With PBEsol, we obtain for Ru substituting for Rh in C15 LuRh2 [Fd-3m] (1 in 16) a substitution energy of 0.7 eV.
Calculations on Zn4Hg4SeSTe6 [Cm] with r2SCAN yield a volume of 30 Å³ per atom.